Simulation summary

According to r2SCAN, 4H-SiC:Al ([Al] = 10^20.3 cm⁻³, growth temperature 2100 °C, anion share 1) has a common logarithm of the number of holes per cubic centimeter of 20.11, a log10(compensating charge concentration [cm^-3]) of 16.06 and a μ − μ_sat of -0.262 eV.